Calculated properties

At the DFT (r2SCAN) level, HfZrO4 [P-1] shows a ΔE_f of -3.77 eV/atom. According to DFT (r2SCAN), monoclinic Ge2Si2O7 [C2] has a ΔE_f of -2.20 eV/atom. According to revTPSS, hexagonal HfWC2 [P63/mmc] has a ΔE_f of -0.64 eV/atom. At the r2SCAN+rVV10 level, rhombohedral Ba4PdN2Br [R-3m] shows a ΔE_f of -0.93 eV/atom. At the DFT (r2SCAN) level, tetragonal SrCuSF [P4/nmm] shows a ΔE_f of -2.31 eV/atom. According to DFT (r2SCAN), double perovskite NaCa2IO6 has a ΔE_f of -1.98 eV/atom. At the DFT (r2SCAN) level, SrPbCdO4 [Pmc21] shows a ΔE_f of -1.74 eV/atom. At the DFT (r2SCAN) level, trigonal Zr2Ta2GaB6 [P3m1] shows a ΔE_f of -0.83 eV/atom. According to DFT (r2SCAN), tetragonal zinc silicate (Zn2SiO4) [I-42m] has a ΔE_f of -2.23 eV/atom. Experimentally, Zn2SiO4 (R-3) has a formation enthalpy of -391.3 kcal/mol (298 K). At the DFT (r2SCAN) level, hexagonal TiTaVB6 [P-6m2] shows a ΔE_f of -0.86 eV/atom. According to DFT (r2SCAN), stage-1 rubidium graphite has a ΔE_f of -0.06 eV/atom. In experiments on it, the formation enthalpy is -0.0559 eV/atom (298 K). According to r2SCAN+rVV10, Zr6CuSn2 [P-62m] has a ΔE_f of -0.42 eV/atom. At the DFT (r2SCAN) level, tetragonal NdMg2Si2 [P4/mmm] shows a ΔE_f of -0.49 eV/atom. According to DFT (r2SCAN), hexagonal ScNi6In6 [P6/mmm] has a ΔE_f of -0.23 eV/atom. At the DFT (r2SCAN) level, tetragonal ScZr5Al2 [P4/mmm] shows a ΔE_f of -0.29 eV/atom. At the r2SCAN+rVV10 level, orthorhombic BeGa2GeN4 [Pmn21] shows a ΔE_f of -0.74 eV/atom.